Calculated properties

Within r²SCAN, the (100) surface of tetragonal YbNi2Ge2 (space group I4/mmm, tetragonal) (d_slab = 8.0 Å) (remark: doubtful) is found to have a density of electronic states g(E) within roughly 0.2 eV on either side of the Fermi level of 1.567 states/eV per atom.
The (100) surface of orthorhombic MoIr2 (space group Pnma, orthorhombic) (d_slab = 9.5 Å) was studied in GAM, where its density of electronic states g(E) within roughly 0.2 eV on either side of the Fermi level equals 0.994 states/eV per atom.
Within r2SCAN+rVV10, the (100) surface of tetragonal Ni3Fe (space group P4/nmm, tetragonal) (d_slab = 6.1 Å) is found to have a density of electronic states g(E) within roughly 0.2 eV on either side of the Fermi level of 0.857 states/eV per atom, a spin polarization near EF of -68.11 % and a highest spin moment of any atom of 3.134 μB.
The (100) surface of orthorhombic NbRh (space group Pmma, orthorhombic) (d_slab = 6.8 Å) was studied in r²SCAN, where its density of electronic states g(E) within roughly 0.2 eV on either side of the Fermi level equals 1.116 states/eV per atom.
Within HSE, the (001) surface of Sr5Ga2 (space group C2/c) (8.1 Å film) is found to have a density of electronic states g(E) within roughly 0.2 eV on either side of the Fermi level of 0.847 states/eV per atom.
A slab cut parallel to the (010) plane of VRh5 (ca. 11 Å thick, outermost rhodium exchanged for iridium) was studied in HSE, where its density of electronic states g(E) within roughly 0.2 eV on either side of the Fermi level equals 0.666 states/eV per atom.
The (101) surface of tetragonal Y3ScAg2 (space group P4/mmm, tetragonal) (d_slab = 6.8 Å) was studied in DFT-LDA, where its density of electronic states g(E) within roughly 0.2 eV on either side of the Fermi level equals 1.392 states/eV per atom.
Within HSE06+D3(BJ), monoclinic Hf2TaSe3Te3 (space group Cm, monoclinic) is found to have a density of electronic states g(E) within roughly 0.2 eV on either side of the Fermi level of 0.289 states/eV per atom.
Within r2SCAN+SOC, tetragonal SrMgZnGe2 (space group I-4m2, tetragonal) is found to have a density of electronic states g(E) within roughly 0.2 eV on either side of the Fermi level of 0.254 states/eV per atom.
The (100) surface of tetragonal Sc4AsS3 (space group I4/mmm, tetragonal) (d_slab = 7.8 Å) was studied in r2SCAN+D3(BJ)-ATM (remark: doubtful), where its density of electronic states g(E) within roughly 0.2 eV on either side of the Fermi level equals 0.477 states/eV per atom.
Within r²SCAN, monoclinic Ni2AuAgSn4 (space group C2/m, monoclinic) is found to have a density of electronic states g(E) within roughly 0.2 eV on either side of the Fermi level of 0.423 states/eV per atom.
Within HSE, the (110) surface of LaYGa2 (space group P4/mmm) (5.1 Å film) is found to have a density of electronic states g(E) within roughly 0.2 eV on either side of the Fermi level of 0.565 states/eV per atom.
The (101) surface of tetragonal Mg4NiCu (space group P4/mcc, tetragonal) (d_slab = 8.0 Å) was studied in r²SCAN, where its density of electronic states g(E) within roughly 0.2 eV on either side of the Fermi level equals 0.419 states/eV per atom.
Within r2SCAN+SOC, the (101) surface of MoPt (space group P4/mmm) (9.0 Å film) is found to have a density of electronic states g(E) within roughly 0.2 eV on either side of the Fermi level of 0.915 states/eV per atom.
The (100) surface of tetragonal PdZrAs2 (space group P4/nmm, tetragonal) (d_slab = 3.9 Å) was studied in r2SCAN+D3(BJ) (remark: doubtful), where its density of electronic states g(E) within roughly 0.2 eV on either side of the Fermi level equals 0.344 states/eV per atom.
Within GGA-PBEsol, the (110) surface of tetragonal La5Ag4Al (space group P4/mmm, tetragonal) (d_slab = 10.6 Å) is found to have a density of electronic states g(E) within roughly 0.2 eV on either side of the Fermi level of 1.052 states/eV per atom.
Within r²SCAN, the (010) surface of monoclinic HfZr2TiN4 (space group C2/m, monoclinic) (d_slab = 6.3 Å) is found to have a density of electronic states g(E) within roughly 0.2 eV on either side of the Fermi level of 0.471 states/eV per atom.
Mn3Fe4Co2Ni (space group Pmmm) was studied in r²SCAN, where its density of electronic states g(E) within roughly 0.2 eV on either side of the Fermi level equals 0.814 states/eV per atom, its spin polarization near EF equals -40.73 % and its highest spin moment of any atom equals 3.185 μB.
Within HSE, the (11-20) surface of rhombohedral Ba2Pd6CuP (space group R-3m, rhombohedral) (d_slab = 6.8 Å) is found to have a density of electronic states g(E) within roughly 0.2 eV on either side of the Fermi level of 0.312 states/eV per atom.
Within r2SCAN+SOC, the (110) surface of tetragonal Mg4Ag5Zn (space group P4/mmm, tetragonal) (d_slab = 6.9 Å) is found to have a density of electronic states g(E) within roughly 0.2 eV on either side of the Fermi level of 0.322 states/eV per atom.
The (110) surface of tetragonal V8Au (space group I4/mmm, tetragonal) (d_slab = 18.8 Å) was studied in HSE, where its density of electronic states g(E) within roughly 0.2 eV on either side of the Fermi level equals 0.751 states/eV per atom.
Within GGA-PBEsol, MgScPt (space group P-62m) is found to have a density of electronic states g(E) within roughly 0.2 eV on either side of the Fermi level of 0.798 states/eV per atom.
The (110) surface of tetragonal MgScHfFe (space group P4mm, tetragonal) (d_slab = 10.8 Å) was studied in mTASK, where its density of electronic states g(E) within roughly 0.2 eV on either side of the Fermi level equals 0.424 states/eV per atom.
Within r²SCAN, a slab cut parallel to the (110) plane of La2AuGe (film thickness ~10 Å, plane indexed on the ordered lattice, Lu replacing the outermost La atoms) is found to have a density of electronic states g(E) within roughly 0.2 eV on either side of the Fermi level of 0.761 states/eV per atom.
Within optB88-vdW, the (010) surface of monoclinic La3NTeSe (space group P21/m, monoclinic) (d_slab = 8.4 Å) is found to have a density of electronic states g(E) within roughly 0.2 eV on either side of the Fermi level of 0.757 states/eV per atom.
The (10-10) surface of HfNiGe (space group P63mc) (7.0 Å film) was studied in GGA-PBEsol, where its density of electronic states g(E) within roughly 0.2 eV on either side of the Fermi level equals 0.743 states/eV per atom.
Sc5RuPd4 (space group P4/mmm) was studied in HSE, where its density of electronic states g(E) within roughly 0.2 eV on either side of the Fermi level equals 0.419 states/eV per atom.
Within r²SCAN, the (101) surface of tetragonal RhSn2 (space group I4/mcm, tetragonal) (d_slab = 10.6 Å) is found to have a density of electronic states g(E) within roughly 0.2 eV on either side of the Fermi level of 0.546 states/eV per atom.
The (110) surface of xenotime-type dysprosium arsenate (d_slab = 5.0 Å) was studied in GGA-PBEsol, where its density of electronic states g(E) within roughly 0.2 eV on either side of the Fermi level equals 1.316 states/eV per atom, its spin polarization near EF equals -100 % and its highest spin moment of any atom equals 4.811 μB.
The (11-20) surface of rhombohedral MgPt2Zn2Ga2 (space group R-3m, rhombohedral) (d_slab = 6.5 Å) was studied in HSE, where its density of electronic states g(E) within roughly 0.2 eV on either side of the Fermi level equals 0.339 states/eV per atom.
tetragonal Nb5VW4 (space group P4/mmm, tetragonal) was studied in HSE, where its density of electronic states g(E) within roughly 0.2 eV on either side of the Fermi level equals 0.762 states/eV per atom.
Within vdW-DF-cx, a sheet of Ti3Te2 (space group I4/mmm) (3 layers) is found to have a density of electronic states g(E) within roughly 0.2 eV on either side of the Fermi level of 0.838 states/eV per atom.